Calculated properties

Within HSEsol, NbN [I41md] is found to have a theoretical smallest direct gap of 1.132 eV.